Simulation summary

crystal & symmetry & case & functional & remark & (V$_{alloy}$ − V$_{host}$) per B atom [Å3] \\
\hline
Si & Fd$\bar{3}$m & ordered alloy with B substituting for 1 of 8 Si atoms, P$\bar{4}$3m Si$_7$B simulation cell, zero net charge & r2SCAN & good to about 1 Å³ & -17.1 \\